Relaxed structures from a DFT study of Mn at the coincidence interface of Mo(110) with two sheets of graphene

They can include metastable forms and reference structures, such as a clean host or a free molecule. Learned potentials proposed many of the starting structures, and made any amorphous part.

A periodic cell (C88MnMo95, net moment 2.7 μB), relaxed in r2SCAN+rVV10 with the first 60 atoms held:
184
Lattice="1.8149 10.2666 0 -9.9819 5.1333 0 1.5356 -0.8638 19.158" pbc="T T T"
C -5.473 10.73 13.515
C -4.086 11.024 13.556
C -4.894 8.398 13.664
C -3.52 8.694 13.7
C -5.863 9.403 13.68
C -3.122 10.023 13.72
C -6.438 11.729 13.681
C -6.036 13.057 13.738
C -4.665 13.352 13.743
C -3.699 12.345 13.768
C -5.284 7.086 13.942
C -6.088 4.4 14.004
C 2.191 6.304 14.019
C -2.564 7.698 13.98
C -7.204 9.109 14.049
C -6.99 14.052 14.034
C -4.173 2.376 14.132
C -4.732 4.732 14.127
C -8.411 5.111 14.133
C -7.046 5.419 14.098
C -4.325 6.07 14.054
C -2.96 6.374 14.087
C -6.639 6.76 14.107
C -1.772 10.313 14.091
C 1.794 4.966 14.169
C 1.209 7.289 14.19
C -7.604 7.77 14.231
C -1.184 7.99 14.183
C 1.611 8.627 14.218
C -0.783 9.33 14.216
C 0.599 0.989 14.321
C -1.795 1.696 14.327
C 0.995 2.318 14.279
C -3.769 3.719 14.279
C -2.386 4.034 14.284
C 0.403 4.657 14.289
C -1.989 5.363 14.285
C -0.193 6.996 14.263
C 0.618 9.624 14.3
C -1.373 11.651 14.26
C -0.797 0.695 14.408
C -1.396 3.029 14.396
C 0.005 3.324 14.389
C -0.593 5.658 14.356
Mo -6.158 7.075 16.447
Mo 1.085 1.962 16.542
Mo -7.962 4.524 16.469
Mo -5.227 4.489 16.457
Mo -2.489 4.467 16.54
Mo -3.43 7.044 16.461
Mo 2.043 7.047 16.482
Mo -0.707 7.073 16.534
Mo -7.042 9.609 16.457
Mo -4.327 9.641 16.536
Mo -1.64 9.649 16.503
Mo 1.114 9.608 16.546
Mo -5.235 12.199 16.531
Mo -2.529 12.222 16.48
Mo -1.604 1.899 16.568
Mo 0.206 4.518 16.552
Mo -0.413 2.794 1.741
Mo -9.492 5.361 1.742
Mo -6.78 5.372 1.731
Mo -4.056 5.37 1.745
Mo -7.68 7.935 1.734
Mo -4.961 7.938 1.735
Mo -2.232 7.928 1.749
Mo 0.491 7.933 1.747
Mo -8.584 10.5 1.744
Mo -5.87 10.5 1.736
Mo -3.142 10.494 1.747
Mo -6.776 13.065 1.737
Mo -4.058 13.068 1.74
Mo -3.147 2.801 1.753
Mo -1.319 5.367 1.753
Mo -0.424 10.497 1.751
Mo -1.323 1.521 3.974
Mo -7.683 4.08 3.962
Mo -4.961 4.09 3.964
Mo -2.225 4.086 3.975
Mo 0.49 4.093 3.974
Mo -3.137 6.648 3.971
Mo -8.591 6.652 3.967
Mo -5.873 6.654 3.958
Mo -0.423 6.656 3.978
Mo -6.772 9.215 3.957
Mo -4.047 9.216 3.968
Mo -1.315 9.212 3.98
Mo 1.391 9.22 3.973
Mo -7.687 11.792 3.973
Mo -4.955 11.783 3.957
Mo -2.23 11.787 3.968
Mo 0.496 0.23 6.196
Mo -3.137 2.819 6.2
Mo -0.423 2.787 6.214
Mo -6.779 5.375 6.184
Mo -4.054 5.378 6.186
Mo -1.338 5.363 6.223
Mo 1.368 5.358 6.191
Mo -7.701 7.929 6.186
Mo -4.958 7.933 6.157
Mo -2.229 7.927 6.218
Mo -5.881 10.516 6.162
Mo -3.113 10.512 6.172
Mo -0.396 10.507 6.211
Mo -6.775 13.079 6.175
Mo -4.03 13.087 6.175
Mo 0.503 7.931 6.254
Mo -1.327 1.533 8.318
Mo -7.695 4.101 8.335
Mo -2.229 4.085 8.334
Mo -5.865 6.638 8.327
Mo -6.754 9.195 8.321
Mo -4.074 9.256 8.306
Mo -4.933 11.826 8.284
Mo -4.938 4.083 8.361
Mo 0.505 4.123 8.414
Mo -0.421 6.633 8.424
Mo -8.611 6.672 8.385
Mo -3.156 6.676 8.393
Mo -1.35 9.233 8.402
Mo 1.367 9.201 8.429
Mn -7.659 11.745 8.353
Mo -2.21 11.769 8.375
C -6.496 10.326 10.435
C -5.097 10.624 10.411
C -5.691 12.959 10.44
C -5.9 7.995 10.48
C -4.5 8.291 10.521
C -4.104 9.621 10.536
C -2.718 9.941 10.544
C -7.489 11.335 10.491
C -4.693 11.957 10.505
C -7.088 12.665 10.505
C -7.106 4.029 10.583
C 1.111 5.88 10.568
C -6.297 6.659 10.594
C -6.895 8.998 10.562
C -3.3 12.268 10.624
C -5.704 4.323 10.657
C -8.093 5.022 10.716
C -5.303 5.662 10.651
C -7.695 6.362 10.703
C 0.156 6.898 10.695
C -3.526 7.281 10.705
C -2.158 7.587 10.702
C 0.565 8.238 10.721
C 1.93 8.542 10.728
C -8.285 8.684 10.668
C -1.751 8.931 10.678
C -2.312 11.281 10.73
C -4.716 3.337 10.795
C 0.713 4.544 10.78
C -3.919 5.955 10.818
C -1.2 6.567 10.83
C -0.393 9.263 10.817
C 1.302 2.214 10.858
C 2.325 9.863 10.9
C -2.964 4.958 11.113
C -1.593 5.257 11.131
C -0.972 11.571 11.127
C -0.445 0.59 11.203
C -0.045 1.922 11.226
C -3.365 3.629 11.151
C -0.625 4.25 11.153
C -0.005 10.567 11.154
C -2.402 2.63 11.332
C -1.013 2.926 11.364
Mo -6.163 3.217 18.649
Mo -7.05 5.779 18.639
Mo -4.332 5.792 18.641
Mo -5.224 8.355 18.644
Mo 0.213 0.65 18.712
Mo -3.447 3.213 18.681
Mo -0.7 3.218 18.721
Mo 2.047 3.226 18.674
Mo -1.608 5.786 18.703
Mo 1.135 5.793 18.679
Mo -2.512 8.34 18.673
Mo 0.206 8.347 18.685
Mo 2.923 8.355 18.674
Mo -6.142 10.931 18.654
Mo -3.434 10.904 18.666
Mo -0.723 10.904 18.691

A periodic cell (C88MnMo95, net moment 3.2 μB), relaxed in r2SCAN+rVV10 with the first 60 atoms held:
184
Lattice="1.8149 10.2666 0 -9.9819 5.1333 0 1.5356 -0.8638 19.158" pbc="T T T"
C -5.473 10.73 13.515
C -4.086 11.024 13.556
C -4.894 8.398 13.664
C -3.52 8.694 13.7
C -5.863 9.403 13.68
C -3.122 10.023 13.72
C -6.438 11.729 13.681
C -6.036 13.057 13.738
C -4.665 13.352 13.743
C -3.699 12.345 13.768
C -5.284 7.086 13.942
C -6.088 4.4 14.004
C 2.191 6.304 14.019
C -2.564 7.698 13.98
C -7.204 9.109 14.049
C -6.99 14.052 14.034
C -4.173 2.376 14.132
C -4.732 4.732 14.127
C -8.411 5.111 14.133
C -7.046 5.419 14.098
C -4.325 6.07 14.054
C -2.96 6.374 14.087
C -6.639 6.76 14.107
C -1.772 10.313 14.091
C 1.794 4.966 14.169
C 1.209 7.289 14.19
C -7.604 7.77 14.231
C -1.184 7.99 14.183
C 1.611 8.627 14.218
C -0.783 9.33 14.216
C 0.599 0.989 14.321
C -1.795 1.696 14.327
C 0.995 2.318 14.279
C -3.769 3.719 14.279
C -2.386 4.034 14.284
C 0.403 4.657 14.289
C -1.989 5.363 14.285
C -0.193 6.996 14.263
C 0.618 9.624 14.3
C -1.373 11.651 14.26
C -0.797 0.695 14.408
C -1.396 3.029 14.396
C 0.005 3.324 14.389
C -0.593 5.658 14.356
Mo -6.158 7.075 16.447
Mo 1.085 1.962 16.542
Mo -7.962 4.524 16.469
Mo -5.227 4.489 16.457
Mo -2.489 4.467 16.54
Mo -3.43 7.044 16.461
Mo 2.043 7.047 16.482
Mo -0.707 7.073 16.534
Mo -7.042 9.609 16.457
Mo -4.327 9.641 16.536
Mo -1.64 9.649 16.503
Mo 1.114 9.608 16.546
Mo -5.235 12.199 16.531
Mo -2.529 12.222 16.48
Mo -1.604 1.899 16.568
Mo 0.206 4.518 16.552
Mo -0.417 2.798 1.748
Mo -9.493 5.365 1.746
Mo -6.78 5.37 1.741
Mo -4.059 5.372 1.747
Mo -7.681 7.93 1.738
Mo -4.968 7.937 1.74
Mo 0.485 7.935 1.747
Mo -8.589 10.499 1.745
Mo -5.873 10.498 1.738
Mo -3.145 10.495 1.746
Mo -6.779 13.067 1.732
Mo -4.06 13.07 1.748
Mo -3.146 2.803 1.754
Mo -1.321 5.363 1.754
Mo -2.234 7.926 1.757
Mo -0.424 10.5 1.75
Mo -1.329 1.523 3.979
Mo -7.686 4.096 3.969
Mo -4.954 4.083 3.964
Mo -2.238 4.091 3.988
Mo 0.489 4.083 3.985
Mo -3.137 6.643 3.971
Mo -0.419 6.65 3.985
Mo -8.597 6.66 3.971
Mo -5.871 6.654 3.969
Mo -6.787 9.222 3.964
Mo -4.052 9.21 3.963
Mo -1.326 9.212 3.983
Mo 1.392 9.226 3.977
Mo -7.688 11.795 3.97
Mo -4.963 11.786 3.959
Mo -2.235 11.782 3.972
Mo 0.489 0.237 6.206
Mo -3.133 2.811 6.203
Mo -0.422 2.798 6.227
Mo -6.786 5.36 6.181
Mo -4.063 5.393 6.222
Mo -1.337 5.363 6.235
Mo 1.363 5.372 6.207
Mo -7.691 7.912 6.226
Mo -4.957 7.939 6.163
Mo -2.229 7.93 6.204
Mo 0.477 7.943 6.232
Mo -5.871 10.498 6.152
Mo -3.137 10.513 6.173
Mo -0.411 10.508 6.214
Mo -6.777 13.072 6.173
Mo -4.045 13.086 6.17
Mo -1.34 1.519 8.336
Mo -4.925 4.047 8.335
Mn -5.882 6.653 8.344
Mo -4.064 9.17 8.311
Mo -6.797 9.255 8.306
Mo -7.649 11.808 8.338
Mo -4.959 11.791 8.305
Mo -2.235 4.05 8.394
Mo -7.692 4.14 8.358
Mo 0.487 4.131 8.442
Mo -3.127 6.598 8.41
Mo -8.613 6.711 8.439
Mo -0.383 6.691 8.419
Mo 1.41 9.23 8.391
Mo -1.353 9.256 8.388
Mo -2.25 11.759 8.368
C -5.36 6.098 10.541
C -6.35 7.09 10.525
C -5.944 8.434 10.473
C -4.551 8.74 10.522
C -4.144 10.063 10.509
C -6.535 10.765 10.454
C -5.14 11.069 10.511
C -4.742 12.389 10.543
C -3.345 12.693 10.535
C -7.155 4.458 10.608
C -5.759 4.756 10.552
C -3.963 6.393 10.618
C -3.564 7.728 10.557
C -6.938 9.423 10.557
C -2.751 10.364 10.551
C -7.519 11.767 10.592
C -7.126 13.108 10.587
C -5.736 13.398 10.564
C -4.764 3.768 10.65
C -8.143 5.462 10.734
C 1.086 6.313 10.655
C -7.743 6.793 10.696
C -2.187 8.025 10.706
C -8.323 9.117 10.722
C -1.783 9.353 10.736
C -2.354 11.698 10.694
C 0.683 4.975 10.839
C 0.128 7.324 10.793
C 1.893 8.979 10.833
C 1.256 2.649 10.884
C -3.39 4.06 10.899
C -2.993 5.395 10.883
C -1.23 7.007 10.866
C 0.532 8.663 10.854
C -0.429 9.674 10.934
C 0.477 0.033 10.998
C -2.822 1.734 11.031
C -1.633 5.69 11.072
C -0.481 1.026 11.238
C -2.435 3.065 11.164
C -0.665 4.687 11.158
C -0.041 10.995 11.151
C -0.083 2.359 11.259
C -1.057 3.361 11.314
Mo -7.05 5.78 18.646
Mo -4.333 5.792 18.642
Mo -5.224 8.354 18.644
Mo 0.212 0.65 18.714
Mo -6.164 3.216 18.651
Mo -3.449 3.214 18.684
Mo -0.7 3.218 18.724
Mo 2.048 3.226 18.678
Mo -1.611 5.785 18.704
Mo 1.133 5.793 18.681
Mo -2.513 8.339 18.675
Mo 0.205 8.347 18.683
Mo 2.921 8.357 18.672
Mo -6.144 10.93 18.657
Mo -3.436 10.903 18.663
Mo -0.724 10.906 18.693

A periodic cell (C88MnMo95, net moment 3 μB), relaxed in r2SCAN+rVV10 with the first 60 atoms held:
184
Lattice="1.8149 10.2666 0 -9.9819 5.1333 0 1.5356 -0.8638 19.158" pbc="T T T"
C -5.473 10.73 13.515
C -4.086 11.024 13.556
C -4.894 8.398 13.664
C -3.52 8.694 13.7
C -5.863 9.403 13.68
C -3.122 10.023 13.72
C -6.438 11.729 13.681
C -6.036 13.057 13.738
C -4.665 13.352 13.743
C -3.699 12.345 13.768
C -5.284 7.086 13.942
C -6.088 4.4 14.004
C 2.191 6.304 14.019
C -2.564 7.698 13.98
C -7.204 9.109 14.049
C -6.99 14.052 14.034
C -4.173 2.376 14.132
C -4.732 4.732 14.127
C -8.411 5.111 14.133
C -7.046 5.419 14.098
C -4.325 6.07 14.054
C -2.96 6.374 14.087
C -6.639 6.76 14.107
C -1.772 10.313 14.091
C 1.794 4.966 14.169
C 1.209 7.289 14.19
C -7.604 7.77 14.231
C -1.184 7.99 14.183
C 1.611 8.627 14.218
C -0.783 9.33 14.216
C 0.599 0.989 14.321
C -1.795 1.696 14.327
C 0.995 2.318 14.279
C -3.769 3.719 14.279
C -2.386 4.034 14.284
C 0.403 4.657 14.289
C -1.989 5.363 14.285
C -0.193 6.996 14.263
C 0.618 9.624 14.3
C -1.373 11.651 14.26
C -0.797 0.695 14.408
C -1.396 3.029 14.396
C 0.005 3.324 14.389
C -0.593 5.658 14.356
Mo -6.158 7.075 16.447
Mo 1.085 1.962 16.542
Mo -7.962 4.524 16.469
Mo -5.227 4.489 16.457
Mo -2.489 4.467 16.54
Mo -3.43 7.044 16.461
Mo 2.043 7.047 16.482
Mo -0.707 7.073 16.534
Mo -7.042 9.609 16.457
Mo -4.327 9.641 16.536
Mo -1.64 9.649 16.503
Mo 1.114 9.608 16.546
Mo -5.235 12.199 16.531
Mo -2.529 12.222 16.48
Mo -1.604 1.899 16.568
Mo 0.206 4.518 16.552
Mo -0.414 2.795 1.745
Mo -9.493 5.363 1.743
Mo -6.783 5.375 1.738
Mo -4.059 5.372 1.749
Mo -1.321 5.368 1.75
Mo -7.677 7.931 1.735
Mo -4.96 7.941 1.732
Mo -8.585 10.502 1.739
Mo -5.87 10.504 1.737
Mo -3.142 10.499 1.748
Mo -6.772 13.069 1.739
Mo -4.056 13.069 1.742
Mo -3.142 2.8 1.755
Mo -2.227 7.928 1.75
Mo 0.493 7.936 1.752
Mo -0.423 10.502 1.752
Mo -1.32 1.514 3.987
Mo -7.681 4.088 3.968
Mo -4.954 4.089 3.96
Mo -2.227 4.085 3.974
Mo 0.49 4.09 3.971
Mo -3.138 6.648 3.972
Mo -8.599 6.656 3.969
Mo -5.872 6.653 3.964
Mo -0.412 6.657 3.985
Mo -6.779 9.221 3.96
Mo -4.045 9.215 3.959
Mo -1.319 9.217 3.979
Mo 1.39 9.227 3.976
Mo -7.683 11.797 3.97
Mo -4.953 11.787 3.96
Mo -2.232 11.79 3.978
Mo -5.867 10.509 6.143
Mo 0.51 0.21 6.24
Mo -3.137 2.822 6.201
Mo -0.429 2.797 6.216
Mo -6.769 5.387 6.172
Mo -4.054 5.378 6.183
Mo -1.335 5.366 6.225
Mo 1.38 5.361 6.199
Mo -7.702 7.925 6.19
Mo -4.956 7.946 6.156
Mo -2.224 7.932 6.213
Mo 0.49 7.94 6.233
Mo -3.114 10.514 6.181
Mo -0.393 10.507 6.222
Mo -6.785 13.072 6.179
Mo -4.046 13.101 6.195
Mo -1.347 1.545 8.342
Mo -2.22 4.084 8.332
Mo -5.862 6.635 8.314
Mo -6.762 9.204 8.317
Mo -4.08 9.251 8.311
Mo -7.643 11.785 8.337
Mo -4.937 11.805 8.295
Mn -7.653 4.111 8.355
Mo -4.931 4.079 8.368
Mo 0.498 4.121 8.412
Mo -0.408 6.621 8.421
Mo -8.63 6.7 8.378
Mo -3.146 6.682 8.386
Mo -1.352 9.221 8.387
Mo -2.214 11.773 8.391
Mo 1.346 9.227 8.491
C -5.072 10.515 10.433
C -7.078 3.922 10.508
C -5.873 7.888 10.483
C -4.475 8.18 10.508
C -4.081 9.513 10.544
C -2.696 9.834 10.543
C -6.471 10.218 10.499
C -4.669 11.852 10.527
C -5.664 12.845 10.462
C -5.678 4.215 10.611
C -8.064 4.92 10.601
C -5.276 5.552 10.599
C -7.667 6.258 10.622
C -6.269 6.555 10.566
C -6.869 8.892 10.573
C -7.458 11.225 10.606
C -3.278 12.16 10.627
C -7.054 12.548 10.561
C 1.145 5.78 10.673
C -3.501 7.171 10.695
C -2.132 7.479 10.707
C 1.957 8.431 10.704
C -8.259 8.583 10.666
C -1.728 8.826 10.68
C 2.345 9.764 10.748
C -2.291 11.174 10.735
C -4.688 3.23 10.769
C 0.741 4.444 10.815
C -3.893 5.844 10.793
C 0.18 6.795 10.773
C -8.656 7.243 10.796
C 0.589 8.131 10.764
C -0.373 9.155 10.816
C -1.176 6.468 10.884
C -0.426 0.493 11.092
C -3.343 3.523 11.147
C -2.941 4.851 11.107
C 0.019 10.468 11.113
C -0.952 11.468 11.117
C -0.024 1.818 11.155
C -0.603 4.145 11.165
C -1.571 5.154 11.153
C -2.379 2.525 11.322
C -0.991 2.819 11.34
Mo -7.049 5.779 18.643
Mo -4.33 5.793 18.639
Mo -5.223 8.356 18.641
Mo 0.214 0.65 18.712
Mo -6.163 3.218 18.651
Mo -3.447 3.214 18.684
Mo -0.7 3.219 18.724
Mo 2.048 3.227 18.676
Mo -1.607 5.786 18.7
Mo 1.134 5.794 18.676
Mo -2.511 8.341 18.675
Mo 0.207 8.347 18.688
Mo 2.924 8.357 18.676
Mo -6.142 10.932 18.654
Mo -3.434 10.906 18.665
Mo -0.722 10.905 18.692

A periodic cell (C88MnMo95, net moment 3.3 μB), relaxed in r2SCAN+rVV10 with the first 60 atoms held:
184
Lattice="1.8149 10.2666 0 -9.9819 5.1333 0 1.5356 -0.8638 19.158" pbc="T T T"
C -5.473 10.73 13.515
C -4.086 11.024 13.556
C -4.894 8.398 13.664
C -3.52 8.694 13.7
C -5.863 9.403 13.68
C -3.122 10.023 13.72
C -6.438 11.729 13.681
C -6.036 13.057 13.738
C -4.665 13.352 13.743
C -3.699 12.345 13.768
C -5.284 7.086 13.942
C -6.088 4.4 14.004
C 2.191 6.304 14.019
C -2.564 7.698 13.98
C -7.204 9.109 14.049
C -6.99 14.052 14.034
C -4.173 2.376 14.132
C -4.732 4.732 14.127
C -8.411 5.111 14.133
C -7.046 5.419 14.098
C -4.325 6.07 14.054
C -2.96 6.374 14.087
C -6.639 6.76 14.107
C -1.772 10.313 14.091
C 1.794 4.966 14.169
C 1.209 7.289 14.19
C -7.604 7.77 14.231
C -1.184 7.99 14.183
C 1.611 8.627 14.218
C -0.783 9.33 14.216
C 0.599 0.989 14.321
C -1.795 1.696 14.327
C 0.995 2.318 14.279
C -3.769 3.719 14.279
C -2.386 4.034 14.284
C 0.403 4.657 14.289
C -1.989 5.363 14.285
C -0.193 6.996 14.263
C 0.618 9.624 14.3
C -1.373 11.651 14.26
C -0.797 0.695 14.408
C -1.396 3.029 14.396
C 0.005 3.324 14.389
C -0.593 5.658 14.356
Mo -6.158 7.075 16.447
Mo 1.085 1.962 16.542
Mo -7.962 4.524 16.469
Mo -5.227 4.489 16.457
Mo -2.489 4.467 16.54
Mo -3.43 7.044 16.461
Mo 2.043 7.047 16.482
Mo -0.707 7.073 16.534
Mo -7.042 9.609 16.457
Mo -4.327 9.641 16.536
Mo -1.64 9.649 16.503
Mo 1.114 9.608 16.546
Mo -5.235 12.199 16.531
Mo -2.529 12.222 16.48
Mo -1.604 1.899 16.568
Mo 0.206 4.518 16.552
Mo -0.411 2.795 1.747
Mo -9.49 5.363 1.74
Mo -6.774 5.37 1.73
Mo -4.059 5.37 1.739
Mo -7.678 7.931 1.73
Mo -4.961 7.938 1.734
Mo -2.228 7.924 1.742
Mo 0.49 7.936 1.747
Mo -8.58 10.502 1.734
Mo -5.866 10.498 1.731
Mo -3.138 10.494 1.746
Mo -6.769 13.068 1.731
Mo -4.057 13.068 1.738
Mo -3.142 2.799 1.751
Mo -1.315 5.362 1.752
Mo -0.418 10.499 1.753
Mo -1.322 1.516 3.975
Mo -7.684 4.091 3.969
Mo -4.947 4.085 3.968
Mo -2.234 4.088 3.966
Mo 0.489 4.078 3.972
Mo -8.582 6.644 3.961
Mo -5.864 6.654 3.954
Mo -3.13 6.651 3.964
Mo -0.414 6.652 3.975
Mo -6.778 9.217 3.957
Mo -4.034 9.215 3.958
Mo -1.312 9.217 3.979
Mo 1.406 9.216 3.965
Mo -7.684 11.785 3.962
Mo -4.954 11.786 3.951
Mo -2.232 11.792 3.961
Mo -4.951 7.931 6.149
Mo -5.857 10.505 6.133
Mo 0.468 0.251 6.238
Mo -3.099 2.796 6.226
Mo -0.399 2.813 6.179
Mo -6.767 5.369 6.178
Mo -4.051 5.374 6.181
Mo -1.335 5.364 6.219
Mo 1.379 5.373 6.195
Mo -7.69 7.92 6.182
Mo -2.224 7.916 6.216
Mo 0.499 7.941 6.23
Mo -3.117 10.515 6.168
Mo -0.409 10.482 6.177
Mo -6.77 13.076 6.162
Mo -4.032 13.088 6.169
Mn -1.317 1.518 8.346
Mo -7.673 4.108 8.347
Mo -2.236 4.114 8.328
Mo -5.846 6.64 8.318
Mo -6.759 9.197 8.299
Mo -4.062 9.25 8.297
Mo -7.645 11.733 8.327
Mo -4.956 11.821 8.29
Mo -4.921 4.076 8.358
Mo 0.475 4.078 8.397
Mo -0.401 6.638 8.417
Mo -8.545 6.655 8.394
Mo -3.123 6.702 8.385
Mo 1.401 9.15 8.425
Mo -1.312 9.26 8.389
Mo -2.258 11.781 8.36
C -6.499 10.38 10.439
C -5.095 10.674 10.431
C -5.9 8.045 10.467
C -4.5 8.341 10.515
C -6.899 9.045 10.541
C -4.101 9.669 10.53
C -2.711 9.989 10.543
C -4.694 12.004 10.525
C -5.692 13.008 10.488
C -7.11 4.079 10.595
C 1.117 5.933 10.617
C -6.3 6.709 10.588
C -7.485 11.387 10.583
C -3.298 12.315 10.617
C -7.087 12.717 10.577
C -5.706 4.373 10.655
C -8.098 5.076 10.732
C -5.306 5.712 10.657
C -7.699 6.414 10.714
C 0.156 6.949 10.731
C -3.524 7.329 10.696
C -2.156 7.636 10.709
C -8.289 8.732 10.68
C -1.746 8.979 10.691
C -2.307 11.327 10.733
C -4.719 3.385 10.785
C 0.713 4.592 10.79
C -3.922 6.005 10.816
C -1.2 6.616 10.84
C 0.566 8.289 10.799
C 1.929 8.595 10.799
C 1.297 2.265 10.878
C -0.392 9.309 10.884
C 2.324 9.919 10.952
C -3.365 3.677 11.127
C -0.629 4.295 11.144
C -2.966 5.006 11.101
C -1.596 5.303 11.121
C -0.007 10.613 11.212
C -0.974 11.617 11.151
C -0.444 0.64 11.262
C -0.046 1.971 11.258
C -2.404 2.676 11.33
C -1.017 2.974 11.366
Mo -6.163 3.217 18.649
Mo -7.048 5.78 18.643
Mo -4.332 5.79 18.638
Mo -5.22 8.355 18.64
Mo 0.214 0.649 18.709
Mo -3.444 3.213 18.681
Mo -0.697 3.218 18.722
Mo 2.049 3.225 18.673
Mo -1.607 5.784 18.704
Mo 1.137 5.792 18.672
Mo -2.512 8.338 18.67
Mo 0.207 8.346 18.683
Mo 2.925 8.356 18.674
Mo -6.142 10.931 18.655
Mo -3.431 10.906 18.665
Mo -0.721 10.903 18.69

A periodic cell (C88MnMo95, net moment 3.3 μB), relaxed in r2SCAN+rVV10 with the first 60 atoms held:
184
Lattice="1.8149 10.2666 0 -9.9819 5.1333 0 1.5356 -0.8638 19.158" pbc="T T T"
C -5.473 10.73 13.515
C -4.086 11.024 13.556
C -4.894 8.398 13.664
C -3.52 8.694 13.7
C -5.863 9.403 13.68
C -3.122 10.023 13.72
C -6.438 11.729 13.681
C -6.036 13.057 13.738
C -4.665 13.352 13.743
C -3.699 12.345 13.768
C -5.284 7.086 13.942
C -6.088 4.4 14.004
C 2.191 6.304 14.019
C -2.564 7.698 13.98
C -7.204 9.109 14.049
C -6.99 14.052 14.034
C -4.173 2.376 14.132
C -4.732 4.732 14.127
C -8.411 5.111 14.133
C -7.046 5.419 14.098
C -4.325 6.07 14.054
C -2.96 6.374 14.087
C -6.639 6.76 14.107
C -1.772 10.313 14.091
C 1.794 4.966 14.169
C 1.209 7.289 14.19
C -7.604 7.77 14.231
C -1.184 7.99 14.183
C 1.611 8.627 14.218
C -0.783 9.33 14.216
C 0.599 0.989 14.321
C -1.795 1.696 14.327
C 0.995 2.318 14.279
C -3.769 3.719 14.279
C -2.386 4.034 14.284
C 0.403 4.657 14.289
C -1.989 5.363 14.285
C -0.193 6.996 14.263
C 0.618 9.624 14.3
C -1.373 11.651 14.26
C -0.797 0.695 14.408
C -1.396 3.029 14.396
C 0.005 3.324 14.389
C -0.593 5.658 14.356
Mo -6.158 7.075 16.447
Mo 1.085 1.962 16.542
Mo -7.962 4.524 16.469
Mo -5.227 4.489 16.457
Mo -2.489 4.467 16.54
Mo -3.43 7.044 16.461
Mo 2.043 7.047 16.482
Mo -0.707 7.073 16.534
Mo -7.042 9.609 16.457
Mo -4.327 9.641 16.536
Mo -1.64 9.649 16.503
Mo 1.114 9.608 16.546
Mo -5.235 12.199 16.531
Mo -2.529 12.222 16.48
Mo -1.604 1.899 16.568
Mo 0.206 4.518 16.552
Mo -0.412 2.797 1.742
Mo -9.488 5.364 1.735
Mo -6.782 5.372 1.731
Mo -4.056 5.37 1.744
Mo -7.675 7.929 1.729
Mo -4.965 7.936 1.732
Mo 0.491 7.935 1.739
Mo -8.587 10.501 1.74
Mo -5.87 10.5 1.732
Mo -3.144 10.493 1.74
Mo -6.772 13.065 1.733
Mo -4.053 13.066 1.739
Mo -3.143 2.801 1.756
Mo -1.322 5.365 1.753
Mo -2.228 7.924 1.751
Mo -0.425 10.502 1.751
Mo -1.317 1.514 3.968
Mo -7.681 4.087 3.956
Mo -4.962 4.097 3.957
Mo -2.228 4.085 3.973
Mo 0.493 4.078 3.962
Mo -0.422 6.647 3.982
Mo -8.595 6.655 3.972
Mo -5.861 6.65 3.967
Mo -3.146 6.651 3.964
Mo -6.775 9.217 3.955
Mo -4.041 9.218 3.957
Mo -1.32 9.212 3.972
Mo 1.391 9.217 3.964
Mo -7.691 11.788 3.964
Mo -4.952 11.787 3.954
Mo -2.228 11.792 3.97
Mo -5.869 10.504 6.134
Mo 0.497 0.229 6.195
Mo -3.152 2.8 6.165
Mo -0.448 2.811 6.237
Mo -6.779 5.372 6.179
Mo -4.024 5.356 6.222
Mo -1.323 5.39 6.187
Mo 1.378 5.36 6.187
Mo -7.694 7.923 6.181
Mo -4.955 7.932 6.156
Mo -2.23 7.929 6.214
Mo 0.494 7.951 6.229
Mo -3.115 10.505 6.175
Mo -0.396 10.507 6.207
Mo -6.775 13.077 6.158
Mo -4.036 13.092 6.172
Mo -1.314 1.482 8.313
Mo -7.697 4.117 8.335
Mo -5.87 6.65 8.332
Mo -6.757 9.203 8.305
Mo -4.068 9.281 8.301
Mo -7.655 11.763 8.322
Mo -4.951 11.825 8.285
Mo -4.979 4.096 8.368
Mn -2.224 4.082 8.355
Mo 0.54 4.088 8.396
Mo -0.437 6.609 8.409
Mo -8.613 6.675 8.391
Mo -3.145 6.713 8.414
Mo -1.341 9.227 8.392
Mo 1.373 9.163 8.399
Mo -2.198 11.8 8.364
C -5.101 10.647 10.415
C -5.908 8.019 10.474
C -4.508 8.313 10.52
C -4.108 9.642 10.532
C -2.721 9.962 10.531
C -6.505 10.353 10.455
C -4.699 11.982 10.51
C -5.7 12.984 10.481
C -7.115 4.053 10.595
C 1.107 5.907 10.63
C -6.306 6.682 10.591
C -6.905 9.023 10.559
C -7.493 11.36 10.579
C -3.304 12.294 10.608
C -7.096 12.69 10.569
C -5.711 4.346 10.658
C -8.103 5.047 10.75
C -5.311 5.684 10.652
C -7.705 6.386 10.72
C 0.146 6.922 10.744
C -3.534 7.301 10.705
C -2.165 7.607 10.709
C -8.295 8.71 10.693
C -1.755 8.952 10.678
C -2.316 11.305 10.713
C -4.719 3.363 10.791
C 0.703 4.569 10.808
C -3.926 5.974 10.826
C 0.557 8.261 10.803
C 1.92 8.568 10.797
C 1.296 2.241 10.883
C -1.212 6.588 10.866
C -0.4 9.282 10.858
C 2.323 9.888 10.967
C -0.978 11.601 11.101
C -0.45 0.616 11.225
C -0.053 1.95 11.236
C -3.376 3.658 11.176
C -0.637 4.278 11.187
C -2.977 4.986 11.17
C -1.606 5.284 11.186
C -0.011 10.594 11.15
C -2.41 2.656 11.331
C -1.024 2.953 11.372
Mo -6.161 3.218 18.648
Mo -7.05 5.779 18.642
Mo -4.329 5.791 18.638
Mo -5.225 8.352 18.643
Mo 0.213 0.649 18.71
Mo -3.446 3.212 18.683
Mo -0.699 3.218 18.72
Mo 2.048 3.226 18.674
Mo -1.608 5.785 18.702
Mo 1.134 5.792 18.676
Mo -2.511 8.338 18.674
Mo 0.206 8.346 18.679
Mo 2.922 8.356 18.676
Mo -6.14 10.932 18.651
Mo -3.436 10.903 18.663
Mo -0.722 10.905 18.688
